DFT results

1. AlBO3 (C2/c, monoclinic): AFQMC on cohesion (with the RPA's size correction) AFQMC cohesive energy 6.54 eV/atom, correlation fraction of the cohesive energy (E_coh^corr/E_coh) 29 %
2. Li4MoO5 (P-1, triclinic): AFQMC on cohesion (with the RPA's size correction) AFQMC cohesive energy 4.92 eV/atom, correlation fraction of the cohesive energy (E_coh^corr/E_coh) 46 %
3. LiSi2N3 (Cmc21, orthorhombic): AFQMC on cohesion (with the RPA's size correction) AFQMC cohesive energy 5.62 eV/atom, correlation fraction of the cohesive energy (E_coh^corr/E_coh) 36 %
4. chalcopyrite ZnSnP2 (I-42d, tetragonal): AFQMC on cohesion (with the RPA's size correction) AFQMC cohesive energy 3.22 eV/atom, correlation fraction of the cohesive energy (E_coh^corr/E_coh) 53 %